- scandium ruthenium telluride (Sc₆RuTe₂) (space group P6̄2m): r2SCAN ρλ along the worst axis 34.6 ×10⁻¹⁶ Ω m²
- Zn-Ga-Bi compound ZnGa₅Bi (space group P4/mmm): r2SCAN ε_2^inter(0.5 eV) 186, ε_2^inter(0.75 eV) 121, ε_2^inter(1 eV) 87, ε_2^inter(1.25 eV) 68, ε_2^inter(1.5 eV) 50, ε_2^inter(2 eV) 21
- CaLaNi₂Pt₆B₂ (space group Cmmm): r2SCAN heat of formation -0.74 eV atom⁻¹
- C₁₂H₁₀Cl₂N₂Zn (space group P1̄): r2SCAN+rVV10 2p orbital population per C atom (occupied states) 2.8, C 2p-band center vs. VBM (occupied states) -4.90 eV, 3p orbital population per Cl atom (occupied states) 5.7, Cl 3p-band center vs. VBM (occupied states) -1.26 eV
- strontium copper gold germanide (Sr₂Cu₄AuGe₃) (space group P4̄m2): r2SCAN ρλ along the worst axis 42.7 ×10⁻¹⁶ Ω m²
- Sr-Zn-In compound Sr₃Zn₂In (space group P4/mmm): r2SCAN intraband plasma frequency 4.65 eV, root mean square (RMS) electron velocity on the Fermi surface 6.54 ×10⁵ m/s, figure of merit ρ_0λ 16.3 ×10⁻¹⁶ Ω m², lowest free-carrier plasma energy 4.14 eV, ω_p,max 4.89 eV, figure of merit ρλ along the optimal transport axis 14.2 ×10⁻¹⁶ Ω m²
- CmAsO₃ (space group P2₁/m): r2SCAN EFG V_zz (As) -26.9 ×10²¹ V/m², asymmetry parameter of the electric field gradient at As 0.12, absolute value of the nuclear quadrupole coupling constant of arsenic 202 MHz, highest As NQR frequency 101 MHz
- TaMo2Se4S2 (space group R3m): r2SCAN+rVV10 bulk modulus K 53 GPa
- potassium calcium cadmium bromide (KCaCdBr₅) (space group C2/c): r2SCAN+rVV10 electron effective mass along b 0.41 m₀, electron mass 16° off the ab-plane normal 0.42 m₀, electron effective mass in a direction tilted 16 degrees from the a axis 0.48 m₀
- Ti2MnCoRh2Ga2 (space group P-4m2): r2SCAN saturation magnetization 0.18 T, spin polarization at the Fermi level -14 %
- InNb₄Te₄Se₄ (space group R3m): r2SCAN+rVV10 saturation magnetization 0.034 T
- C₁₈H₁₄BrN (space group P1): r2SCAN+rVV10 shifted to the HSE06 gap direct absorption onset at α = 1 μm⁻¹ 3.95 eV, computed excess of the optical onset over the energy gap 0.03 eV, direct absorption onset at α = 10 μm⁻¹ 3.95 eV, linear absorption coefficient (direct transitions, 589 nm) 0.00 per μm, limiting efficiency of a 0.5-micrometre-thick solar cell based on the direct absorption spectrum 0.0 %